## Mg_Ga + H near the interface of amorphous SiO2 on amorphous InGaZnO4, 2.7 Å from interface 1 on the amorphous InGaZnO4 side
HSE06 results
remark: one site in one model; not checked against measurements
binding energy of H relative to interstitial H at 6.0 Å into the amorphous InGaZnO4, positive for bound, E_F at the a-InGaZnO4 VBM: -0.30 eV
binding energy of H relative to interstitial H at 6.0 Å into the amorphous InGaZnO4, positive for bound, E_F at the a-InGaZnO4 midgap: 0.49 eV
E_b (positive if bound) vs. interstitial H 6.0 Å into amorphous InGaZnO4, E_F at the conduction band minimum of amorphous InGaZnO4: 0.49 eV